Compound  Symmetry  Case  Functional  Remark  Calculated energy band gap [eV]  experimental value
IrCo₃  Imm2  -  HSE  -  0.00  -
TaNbS₄  P3̄m1  2:2 superlattice  HISS  -  0.00  -
SnAt2  -  sheet, two layers, turned 180°, At over Sn  HSE  -  1.95  -
HfTiInAl  P4mm  -  GGA-PBEsol  -  0.00  -
SnGeTe₂  -  nanosheet, parallel bilayer, Sn over a deeper Te site of the adjacent layer  HSE  -  0.00  -
MgHfNbC  P2/m  1 + 1 superlattice  GGA-PBEsol  -  0.00  -
ScGaInAlN4  P1  2 + 2 superlattice  DD-r2SCANH  doubtful: the cells may differ in a second way, such as a distortion that only some of them made, so their differences needn't come from the stated change  3.58  -
A15 Ti₃Au  -  -  HSE12  -  0.00  band gap = 0 eV (A15, a metal, no gap)
wurtzite GaAs  -  -  r2SCAN-L  -  0.73  GaAs (F-43m): band gap = 1.43 eV (bulk)
Ga₂AlInPAs₃  Pm  3:3 superlattice  r2SCANh  -  1.37  -
Ag₄Si₂TeSSe₄  Cm  1:1 superlattice  r²SCAN  -  1.14  -
Cd₂Mg₄S₂Te₃Se  Cm  -  GLLB-SC  -  2.29  -